DFT results

- Br6 Ga1 Y1 (space group Fm-3m): DFT-PBEsol (remark: doubtful) hole eff. mass (directional harmonic avg.) 1.156 mₑ
- Ga1 Mn5 (space group Cmmm): MACE-MPA-0 (machine-learned potential) (remark: doubtful: it relaxed to a cell whose proportions differ from the given one's by over 8%) lowest optical phonon frequency at Γ (imaginary shown as negative) 113.9 cm-1
- Cd4Se2STe (space group P1), P1 order with 80% unlike pairs: SCAN (remark: doubtful: it includes the strain energy of another functional's geometry) formation energy per atom -0.64 eV atom⁻¹
- O6 Pb1 Si1 Te1 (space group P-6c2): DFT (r2SCAN) hole eff. mass (directional harmonic avg.) 0.697 mₑ, Voigt–Reuss–Hill shear modulus 55.19 GPa, aggregate Young's modulus Y (VRH) 144.6 GPa, elastic modulus C11 277.3 GPa, elastic modulus C12 130.8 GPa
- Ga2 Hf6 Ni1 (space group P-62m): mBEEF density of states N(E) averaged over approximately EF ± 0.2 eV 1.015 states/eV per atom
- TiZrCr (space group Imma): MACE-MPA-0 (machine-learned potential) (remark: without LO-TO splitting) highest phonon wavenumber at q = 0 (without LO–TO splitting) 212 cm-1
- B2 O7 Si1 Sr2 (space group P-421m): SevenNet-0 (machine-learned potential) elastic modulus C44 66.28 GPa, ν_VRH 0.264, longitudinal wave speed cL in a polycrystal 7.420 km/s, transverse sound velocity vt of the polycrystalline aggregate 4.202 km/s, Debye characteristic temperature from elastic data 616.5 K
- P4 Pb3 (space group P-43m): DFT-PBEsol density of states N(E) averaged over approximately EF ± 0.2 eV 0.174 states/eV per atom, Voigt–Reuss–Hill shear modulus 17.14 GPa, aggregate Young's modulus Y (VRH) 40.66 GPa, elastic modulus C11 39.57 GPa, elastic modulus C12 12.61 GPa, elastic modulus C44 20.12 GPa
- Hg5 Se3 Te4 Zn2 (space group R3m): Stillinger-Weber (force field) volume per atom 29.7 Å^3/atom
- ordered Mg0.2Zn0.8S0.2Se0.8 (space group R3m): DFT (r2SCAN) hole eff. mass (directional harmonic avg.) 0.380 mₑ
- Au1 Cu2 In1 Se4 Ti1 (space group P-42m): vdW-DF-cx (remark: doubtful) hole eff. mass (directional harmonic avg.) 0.741 mₑ
- C10H8BrN3O2 (space group P21/m), -2% biaxial strain in the (001) plane: HSE06+D3(BJ) calculated energy band gap 3.27 eV
- α-Bi2O3: DFT (r2SCAN) hole eff. mass (directional harmonic avg.) 1.174 mₑ
- fluorite-type SiO2 (space group Fm-3m): PBEsol+D3(BJ) average electronic part of the relative permittivity 4.367, orientationally averaged refractive index in the long-wavelength limit 2.090, extraordinary minus ordinary refractive index 0.000; vs expt.: SiO2 (amorphous): electronic permittivity = 2.25; SiO2 (amorphous, fused quartz): refractive index = 1.47 (approximate); SiO2 (quartz, P3121): size of the birefringence = 0.009 (amethyst quartz)
- Cd1 S4 Sn3 (space group P-43m): AM05 volume per atom 32.0 Å^3/atom
- Al3 Hf3 Hg2 Ir1 (space group P-62m), at 12 GPa: DFT (r2SCAN) density of states N(E) averaged over approximately EF ± 0.2 eV 0.292 states/eV per atom
- C5H8NO3PS (space group P21/c), at 4.5 GPa: HSE06+D3(BJ) lowest optical phonon frequency at Γ (imaginary shown as negative) 65.92 cm-1
- Pb2 Sr1 (space group P21/m): DFT-PBEsol calculated energy band gap 0.00 eV
- As1 C2 Hf4 Mg1 (space group P-6m2), -0.8% uniaxial strain along [0001]: DFT-PBEsol volume per atom 16.7 Å^3/atom
- Al1 Co1 Ru2 (space group P4/mmm): DFT-PBEsol volume per atom 12.5 Å^3/atom
- Co1 Nb1 Se2 (space group P-4m2): HSEsol calculated energy band gap 0.00 eV
- Ag8 Cu1 (space group P-3m1): LAK (remark: doubtful: it includes the strain energy of another functional's geometry) formation energy per atom 0.10 eV atom⁻¹
- Lu2 S2 Te1 (space group Immm): rev-vdW-DF2 volume per atom 27.6 Å^3/atom
- Al1 Ta4 W5 (space group P4/mmm): hybrid DFT (HSE06) calculated energy band gap 0.00 eV